Computed values

Formula & System & Method & Remark & Result \\
\hline
Ru(0001)-p(2×2)-O (θ = 1/4, hcp sites) & F atom (in F5W; bonded to W; F-W 1.87 Å) of the adsorbed product of the step WF6 → WF5* + F*, θ = 0.99 nm⁻² & RPBE ΔSCF on r2SCAN+rVV10 geometries & its lab check passed, but had no case like this; the product may have lower forms & EB(F 1s) (EF = 0, calibrated to one experimental line) 684.14 eV \\
fluorinated (-111) facet of m-HfO2 (θ_F = 18.3 nm⁻²) & surface F atom (bonded to 2 Hf; 0.3 Å below the adsorbate-free surface's top heavy atom; one of 2 alike) beside intact adsorbed SiMe3(OMe), θ = 0.76 nm⁻² & HSE06 ΔSCF on r2SCAN+rVV10 geometries & its lab check passed, but had no case like this; the surface is metastable, as it has a lower form; a bond of the surface opens & F 1s BE (vs. E_vac of the adsorbate-free surface, one-point calibration to experiment) 692.41 eV \\
GaN(10-10), with one F on each top Ga and one H on each top N & surface F atom (bonded to Ga, and to Hf of the adsorbate; 0.2 Å above the adsorbate-free surface's top heavy atom; one of 2 alike) beside reacted Hf(NMe2)4 (turned into C8H25HfN4 (with H from the slab, on F)), θ = 1.01 nm⁻² & PBEsol ΔSCF on r2SCAN+rVV10 geometries & its lab check passed, but had no case like this; other products may be lower & F 1s BE (vs. E_vac of the adsorbate-free surface, one-point calibration to experiment) 691.70 eV \\
AlN(0001) with 3/4 ML of F (1 ML = one per top-layer Al atom) & surface F atom (bonded to Al; 0.1 Å below the adsorbate-free surface's top heavy atom; one of 3 alike) beside intact adsorbed HBr, θ = 1.00 nm⁻² & r2SCAN ΔSCF on r2SCAN+rVV10 geometries & its lab check passed, but had no case like this; the slab has an unscreened polarization field; the slab's own field lowers the top's lines by roughly 0.55 eV against the substrate's; at best metastable, as a reacted form is lower; a bond of the surface opens & F 1s BE (vs. E_vac of the adsorbate-free surface, one-point calibration to experiment) 690.31 eV \\
hydroxylated (111) surface of bixbyite-type In2O3 with a bridging OH coverage of 3.4 nm⁻² & F atom (bonded to 3 In of the surface) of reacted MoF6 (split into F5MoO (with O from the slab, on In) and F (on In)), θ = 0.56 nm⁻² & HSE06 ΔSCF on r2SCAN+rVV10 geometries & its lab check passed, but had no case like this; other products may be lower & F 1s BE (vs. E_vac of the adsorbate-free surface, one-point calibration to experiment) 689.10 eV \\
bare TiN(100) & F atom (bonded to Ti of the surface; one of 3 alike) of reacted SF4 (split into FS (on Ti) and 3 × F (on Ti)), coverage 0.86 per nm² & RPBE ΔSCF on r2SCAN+rVV10 geometries & its lab check passed, but had no case like this; other products may be lower & EB(F 1s) (EF = 0, calibrated to one experimental line) 683.81 eV \\
amorphous HfO2 on an amorphous InGa3Zn2O8 substrate & added F atom (bonded to 1 Zn at 2.09 Å and 2 Hf at 2.19 to 2.52 Å; 0.2 Å into the amorphous HfO2 from the interface) at an O vacancy with added 2 F (charge 0; 1.4 Å into the amorphous HfO2 from the interface) in a stack & r2SCAN ΔSCF on HSE06 geometries & atoms' shifts narrowly missed their lab check; one small model of the interface; includes a wider rearrangement of the stack & core-level F 1s binding energy (on a scale that puts the mean O 1s line of the amorphous HfO2 at 531 eV, calibrated to one measured line of each element) 685.55 eV \\
trimethylsilylated α-cristobalite SiO2(101) (2.4 OSiMe3/nm², 2.4 OH/nm²) & F atom (in F3S; bonded to S; F-S 1.73 Å; one of 2 alike) of reacted SF4 (split into CH3F3S (with CH3 from the slab, with no bond to the surface) and F (on Si)), θ = 0.61 nm⁻² & r2SCAN ΔSCF on r2SCAN+rVV10 geometries & its lab check passed, but had no case like this; one of several forms of this termination; other products may be lower & F 1s BE (vs. E_vac of the adsorbate-free surface, one-point calibration to experiment) 689.99 eV \\
OH/H-terminated Si0.5Ge0.5(100) (OH on Si and H on Ge of each dimer, alternating sides along the row) & F atom (bonded to Si of the surface; F-surface Si 1.65 Å) of reacted SF6 (split into F4S (with no bond to the surface) and 2 × F (on Si)), θ = 0.82 nm⁻² & PBEsol ΔSCF on r2SCAN+rVV10 geometries & its lab check passed, but had no case like this; one random arrangement of the alloy; other products may be lower & F 1s BE (vs. E_vac of the adsorbate-free surface, one-point calibration to experiment) 690.10 eV \\
clean β-Si3N4(0001) surface & F atom (bonded to Si of the surface) of reacted SiF4 (split into F3Si (on N and Si) and F (on Si)), θ = 0.67 nm⁻² & PBEsol ΔSCF on r2SCAN+rVV10 geometries & its lab check passed, but had no case like this; the surface is metastable, as it has a lower form; other products may be lower & F 1s BE (vs. E_vac of the adsorbate-free surface, one-point calibration to experiment) 691.82 eV \\
bare InP (110) substrate & F atom (in F5W; bonded to W; F-W 1.90 Å; one of 4 alike) of the adsorbed product of the step WF6 → WF5* + F*, θ = 0.68 nm⁻² & PBEsol ΔSCF on r2SCAN+rVV10 geometries & its lab check passed, but had no case like this; the product may have lower forms; less sure, as electrons probably drifted into a level that the hole pulls down & F 1s BE (vs. E_vac of the adsorbate-free surface, one-point calibration to experiment) 690.15 eV \\
clean α-Al2O3(0001) surface & F atom (bonded to Ti) of intact adsorbed TiF4, θ = 0.73 nm⁻² & HSE06 ΔSCF on r2SCAN+rVV10 geometries & its lab check passed, but had no case like this; partly dissociated, with a bond stretched by over 18%; less sure, as electrons probably drifted into a level that the hole pulls down & F 1s BE (vs. E_vac of the adsorbate-free surface, one-point calibration to experiment) 689.50 eV \\
bare Pt(111) surface & F atom (in FN; bonded to N) of reacted NF3 (split into FN (on Pt) and 2 × F (on Pt)), θ = 0.94 nm⁻² & PBEsol ΔSCF on r2SCAN+rVV10 geometries & its lab check passed, but had no case like this; other products may be lower & EB(F 1s) (EF = 0, calibrated to one experimental line) 684.93 eV \\
silicon (100) surface in the 2×1 reconstruction with one chlorine atom bonded to each dimer atom & F atom (in F5Ta; bonded to Ta; F-Ta 1.87 Å; one of 3 alike) of reacted TaF5 (turned into ClF5Ta (with Cl from the slab, on Si)), θ = 0.85 nm⁻² & PBEsol ΔSCF on r2SCAN+rVV10 geometries & its lab check passed, but had no case like this; other products may be lower & F 1s BE (vs. E_vac of the adsorbate-free surface, one-point calibration to experiment) 690.64 eV \\
bare Pd(111) surface & F atom (bonded to 3 Pd of the surface; one of 2 alike) of reacted XeF2 (split into Xe (on Pd) and 2 × F (on Pd)), θ = 0.95 nm⁻² & r2SCAN ΔSCF on r2SCAN+rVV10 geometries & its lab check passed, but had no case like this; other products may be lower & EB(F 1s) (EF = 0, calibrated to one experimental line) 682.04 eV \\
bare Al(111) surface & F atom (bonded to Al of the surface) of reacted ClF3 (split into Cl (on Al) and 3 × F (on Al)), θ = 0.91 nm⁻² & RPBE ΔSCF on r2SCAN+rVV10 geometries & its lab check passed, but had no case like this; other products may be lower & EB(F 1s) (EF = 0, calibrated to one experimental line) 684.71 eV \\